First-principles data

orthorhombic Ca2NbNi3As4 (C222) by optB88-vdW → electronic density of states near the Fermi level (within about 0.4 eV) 0.501 states/eV per atom
hexagonal Ti6GaSi (P-6m2), neutral Ga antisite on the Ti site (site 1 of 2), 24-atom supercell by r2SCAN meta-GGA → electronic density of states near the Fermi level (within about 0.4 eV) 0.871 states/eV per atom
orthorhombic ZrIrGa2 (Cmcm), neutral interstitial B, 32-atom supercell by r2SCAN meta-GGA → electronic density of states near the Fermi level (within about 0.4 eV) 0.368 states/eV per atom
hexagonal CaZnSi (P63/mmc), neutral Si vacancy, 24-atom supercell by HSE06 hybrid DFT → electronic density of states near the Fermi level (within about 0.4 eV) 0.290 states/eV per atom
monoclinic Ca2GaAl2 (C2/m), neutral Al vacancy (4-fold site), 30-atom supercell by DFT (PBEsol) → electronic density of states near the Fermi level (within about 0.4 eV) 0.528 states/eV per atom
monoclinic CaCu8Zn4 (C2/m) by HSE12 → electronic density of states near the Fermi level (within about 0.4 eV) 0.271 states/eV per atom
Ti3CAsN (P-3m1), S substituting for N, 1 in 8 by DFT (PBEsol) → electronic density of states near the Fermi level (within about 0.4 eV) 0.430 states/eV per atom
tetragonal Ba2IrBiN (P4/mmm) by r2SCAN meta-GGA → electronic density of states near the Fermi level (within about 0.4 eV) 0.331 states/eV per atom
LaCuO3 (R-3c), Na substituting for La, 1 in 8 by HSE06 hybrid DFT → electronic density of states near the Fermi level (within about 0.4 eV) 0.179 states/eV per atom
orthorhombic CaPdNiAl5 (Imm2) by DFT-LDA → electronic density of states near the Fermi level (within about 0.4 eV) 0.351 states/eV per atom
monoclinic Pt6Pd4Si5 (C2), substitutional Ni impurity at the Pt site (site 5 of 6), on 1 of 12 sublattice sites by HSE03 → electronic density of states near the Fermi level (within about 0.4 eV) 0.298 states/eV per atom
cubic ZrNi4Ag (F-43m) by optB88-vdW → electronic density of states near the Fermi level (within about 0.4 eV) 0.757 states/eV per atom
cubic TiRh7 (Fm-3m) by r2SCAN-L → electronic density of states near the Fermi level (within about 0.4 eV) 1.018 states/eV per atom
hexagonal Y3O (P6322), neutral O self-interstitial, 24-atom supercell by DFT (PBEsol) → electronic density of states near the Fermi level (within about 0.4 eV) 1.048 states/eV per atom
trigonal Y3Pt2Au3 (P31m), substitutional Zr impurity at the Y site, on 1 of 9 sublattice sites by HISS → electronic density of states near the Fermi level (within about 0.4 eV) 0.449 states/eV per atom
Zr2IrP (P-1) by optB88-vdW → electronic density of states near the Fermi level (within about 0.4 eV) 0.700 states/eV per atom